Simulation summary

Q: What does r2SCAN meta-GGA give for Al2Ge2La5 (Cmce)?
A: The reflectivity at 450 nm is 49 %, the reflectivity at 550 nm is 50 %, the reflectivity at 633 nm is 50 % and the reflectivity at 650 nm is 50 %.

Q: What does r2SCAN meta-GGA give for BaPd3Zn2 (P6/mmm)?
A: The reflectivity at 450 nm is 54 %, the reflectivity at 550 nm is 51 %, the reflectivity at 633 nm is 52 % and the reflectivity at 650 nm is 53 %.

Task: estimate the r²SCAN+rVV10 result for BiCuIn4Se8 (R3m).
Answer: reflectivity at 450 nm 36 %, reflectivity at 550 nm 34 %, reflectivity at 633 nm 34 % and reflectivity at 650 nm 34 %

Task: estimate the r2SCAN meta-GGA result for MoTaW2 (Pmmm).
Answer: reflectivity at 450 nm 53 %, reflectivity at 550 nm 53 %, reflectivity at 633 nm 58 % and reflectivity at 650 nm 59 %